Calculated properties

We ran HSE06-D3//r²SCAN+rVV10 on Al(NMe2)3 adsorbed on α-cristobalite SiO2(101) with 4.9 single silanols per nm² (coverage 0.61 per nm², reacted: AlC6H19N3 (with H from the surface, on O)) (remark: the same calculation in r2SCAN+rVV10 missed its lab check; counts from the monomer, though the vapour can be largely dimers; other products may be lower) and found that its reactive adsorption energy from the gas (negative if exothermic) is -3.20 eV. When the first transition state in the aqueous cleavage of the Si-O bond of SiF3-OSi(OH)3 (a cluster model of SiO2) by HF with acetic acid (3 further explicit waters, etchant at 1 mol/L, its parts already together, associative path; at this point: Si-F forms and H transfer) is calculated with ωB97M-V/SMD//B3LYP-D4, the Si-O Wiberg bond order (bond to the leaving group) is 0.77, the intrinsic atomic orbital charge on the central Si is 2.10 e, the intrinsic atomic orbital charge on the leaving O is -1.02 e and the Si-F Wiberg bond order (forming bond) is 0.17. We ran r2SCAN on an O atom (bonded to 2 Ga and 1 Zn; 2.88 Å from the defect) at interstitial H (charge +1; as a hydroxyl; nearest metals Zn at 2.4 Å, Zn at 2.5 Å, Zn at 2.5 Å, Zn at 2.6 Å and Zn at 2.6 Å) in non-crystalline Ga-Zn oxide of metal composition Ga:Zn = 1:5 (remark: not checked against measurements; a learned potential made the glass; without the cell's charged background, about 0.2 eV higher per unit of positive charge; with the core hole its sign may differ) and found that its initial-state O 1s binding-energy shift (relative to its element's mean in the defect-free film) is 0.17 eV and its initial-state O 1s binding-energy shift (relative to the same atom without the defect) is 0.15 eV. When *SiBr3I → *SiBr2I + *Br on t-MoSi2(112) (tetragonal phase, Si-terminated) is calculated with RPBE//rev-vdW-DF2 (remark: not checked against measurements; an adsorbate has partly split), the reaction energy (each species adsorbed separately) is -1.47 eV. We ran r²SCAN+rVV10 on the reaction SiCl2(g) → SiCl2* (addition to dangling bonds; one Si atom bonds to the bare site) at a bare C atom on otherwise H-passivated 4H-SiC(000-1) (a neighbouring C bears H, 0.98 nm² cell) (remark: this method missed its lab check on barriers; no saddle was found) and found that its activation barrier (from the start of the path) is 0.00 eV. We ran transition-state theory on r²SCAN+rVV10 on the reaction Si-H* + HfCl4 → Si-HfCl3* + HCl (ligand exchange on a hydrogen-ended surface) on Si(110) with each top-layer Si atom bearing one H (1.25 nm² cell) (remark: not checked against measurements) and found that its log10 of the rate constant of crossing the barrier in s⁻¹ (from the adsorbed state, 300 °C) is -5.2 and its log10 of the rate constant of crossing the barrier in s⁻¹ (from the adsorbed state, 400 °C) is -2.5. We ran ωB97M-V/SMD//B3LYP-D4 on the aqueous cleavage of the Ge-Sn bond of Ge(OH)3-SnH3 (a cluster model of GeSn) by water (3 further explicit waters, in pure water, associative path) (remark: this method missed its lab check; in ωB97M-V/SMD it lies below a neighboring minimum, so is no barrier from that side) and found that its Gibbs energy of the first transition state relative to the separated reactants (Ge-O forms and 2 H transfers, 25 °C) is 90.7 kJ/mol. We ran DD-r²SCAN on a carbon-on-nitrogen substitution (C_{N}) in aluminium nitride (net spin 1 μB at charge 0 and 0 μB at charge -1) (remark: this level is far from its measurements; such values missed their lab check) and found that its emission width at 0 K (electron capture at charge 0) is 0.61 eV and its emission width at 0 K (hole capture at charge -1) is 0.56 eV. When the gas-phase reaction HfCp2Me2 + H2O → HfCp2Me(OH) + CH4 is calculated with ωB97M-V//PBE0-D3(BJ) (remark: not checked against measurements; the barrier from the reactants' complex may be much higher), the activation enthalpy at 298 K (one step, from separated reactants) is 38.5 kJ/mol, the Gibbs energy of activation at 298 K and 1 bar (one step, from separated reactants) is 89 kJ/mol, the Gibbs energy of activation at 500 K and 1 bar (one step, from separated reactants) is 123 kJ/mol and the Gibbs energy of activation at 700 K and 1 bar (one step, from separated reactants) is 157 kJ/mol. When the reaction RhCp(CO)2* + O* → Rh(CO)2* + cyclo[CH(O)CHCHCHCH]* on Rh(111) precovered with 5.1 O per nm² (1.57 nm² cell) is calculated with optB88-vdW//rev-vdW-DF2 (remark: the same calculation in rev-vdW-DF2 missed its lab check on clean surfaces' barriers; the barrier may be too low, as DFT didn't follow the whole path; DFT didn't follow the whole path), the activation barrier from the separately adsorbed reactants is 2.25 eV. When Si-Si scission by F⁻(aq) (Si model cluster: SiHF2-SiH3) (3 further explicit waters, etchant at 1 mol/L, associative path) is calculated with PBE0-D3(BJ)/SMD//B3LYP-D4 (remark: this method missed its lab check), the Gibbs energy of the third intermediate relative to the separated reactants (with the bond broken and a new group on the center, 25 °C) is 31.8 kJ/mol and the Gibbs energy of the product complex relative to the separated reactants (25 °C) is -109.5 kJ/mol. We ran scalar-relativistic CCSD(T) on a pair of neutral C and Rb atoms in vacuum (lowest electronic state found, relative to the separate atoms) (remark: not checked against measurements) and found that its interaction energy (0.9 Å apart) is 73.01 eV, its interaction energy (1 Å apart) is 45.44 eV, its interaction energy (1.1 Å apart) is 28.51 eV, its interaction energy (1.2 Å apart) is 18.18 eV, its interaction energy (1.3 Å apart) is 11.85 eV and its interaction energy (1.4 Å apart) is 7.889 eV.